Simulation summary

Mn-doped Σ27(115)[1-10] STGB in fcc Cu, one Cu atom replaced by solute per 1.00 nm² of GB, 2.0 Å from the boundary plane | r²SCAN (remark: this method missed its lab check) | E_seg vs. substitutional solute in bulk Cu (E_seg < 0: segregation favored) -0.05 eV